Simulation summary

Fe3PtNi2 (100) (space group Pmma), 3.6 Å thick film; PBEsol+DMFT; calculated band-gap energy: 0.00 eV
K2CuVSe4 (space group Fddd); HISS; calculated band-gap energy: 2.22 eV
ZrNbSe4 (space group P2/m), atomically thin sheet, thickness of 2 layers; rVV10; calculated band-gap energy: 0.00 eV
Zr3Ti2Al3 (space group C2); rMS-RPBEl (remark: doubtful: it includes the strain energy of another functional's geometry); alloy formation enthalpy from the Fmmm parent compounds Ti5Al3 and Zr5Al3: -1.992 meV/atom
RuCu5 (100) (space group C2/m), 11.5 Å thick film; PBEsol; mean density of states in a window of roughly ±0.2 eV centred on EF: 0.558 states/eV per atom
BaInGa2Ge (space group C2); PBEsol; formation energy: -0.40 eV/atom
Al2AsSb (space group Pm), point defect Cd_Al (site 5 of 6), x_Cd = 8.33%; MS-B86bl (remark: doubtful: the moment doesn't fit the electron count, so bands are partly filled on this k-mesh); total spin magnetic moment of the cell: 0.547 μB; max. atomic spin moment ms: 0.064 μB
NiCu5 (space group P-3m1), (10-10) surface, 4.3 Å film; r²SCAN+rVV10 (remark: doubtful: it includes the strain energy of another functional's geometry); surface energy σ: 2.20 J/m2